First-principles data

1. amorphous InGaZnO4, In atom (neighbours O at 2.10, 2.11, 2.17 and 2.41 Å; nearest metal Zn at 2.98 Å; 2.06 Å from the defect) with the most spin in its sphere at an O vacancy (charge +1; the missing O was bonded to 2 In and 1 Ga; nearest metals In at 2.1 Å, In at 2.2 Å, Ga at 3.0 Å, In at 3.2 Å and Ga at 3.5 Å): r²SCAN (remark: a learned potential made the glass; it may ionize in a larger cell; this form is never the stable one in HSE06) s contribution to the local spin moment in the PAW sphere 0.144 electrons, atomic p spin population (PAW sphere) 0.073 electrons, d contribution to the atomic spin moment inside the PAW sphere -0.002 electrons